Calculated properties

| Compound | System | Method | Remark | Result |
|---|---|---|---|---|
| MgF2(110) | ligand transfer F* + Ga(CH3)3 → CH3* + GaF(CH3)2, which hands CH3 to a top Mg atom (originally bonded to 5 F), 1.58 nm² cell | r²SCAN+rVV10 | - | zero-point correction to the adsorption energy before reaction 0.03 eV |
| AlN(10-10), with one NH2 on each top Al and one H on each top N | reaction N-H* + Ti(OiPr)4 → N-Ti(OiPr)3* + iPrOH (first ligand exchange), 0.93 nm² cell | r²SCAN+rVV10 | - | zero-point energy correction to the adsorption energy before reaction 0.01 eV; ΔZPE (separated reactants → separated products) 0.02 eV |
| bare Si(100)-p(2×2) with buckled dimers | reaction Zr(NEtMe)4 → Zr(NEtMe)3* + NEtMe* (dissociative adsorption), 1.18 nm² supercell | r²SCAN+rVV10 | - | zero-point energy correction to the adsorption energy before reaction 0.05 eV; ZPE correction to the reaction energy, separated reactants to product 0.04 eV |
| bare Ge(100), with buckled dimers (p(2×2)) | reaction SiH2(NEt2)2 → SiH2(NEt2)* + NEt2* (dissociative adsorption), 1.28 nm² surface cell | r²SCAN+rVV10 | - | zero-point energy correction to the adsorption energy before reaction 0.02 eV; ZPE correction to the reaction energy, separated reactants → product -0.02 eV |
| (101)-oriented alpha-cristobalite SiO2 with a silanol number of 4.9 OH/nm2 (all single silanols) | reaction O-AlBr2* + NH3 → O-AlBr(NH2)* + HBr (co-reactant's ligand exchange; following O-H* + AlBr3 → O-AlBr2* + HBr; the grafted Al is bonded to one O and one OH of the surface), 1.63 nm² supercell | r²SCAN+rVV10 | includes a rearrangement of the surface | zero-point energy correction to the adsorption energy before reaction 0.11 eV |
| (0001) surface of LaF3 | ligand transfer F* + CCl4 → Cl* + CFCl3, which hands Cl to a top La atom (originally bonded to 9 F), 1.33 nm² surface cell | r²SCAN+rVV10 | - | zero-point correction to the adsorption energy before reaction 0.02 eV |
| β-Si3N4(0001) surface with 6.0 NH2/nm² and 6.0 NH/nm² | reaction N-SiCl3* + NH2 → N-SiCl2(NH2)* + Cl (ligand's substitution by a radical; following N-H* + SiCl4 → N-SiCl3* + HCl; the grafted Si is bonded to one NH of the surface), 1.50 nm² surface cell | r²SCAN+rVV10 | the surface has already gained unpaired spins | zero-point energy correction to the adsorption energy before reaction 0.21 eV |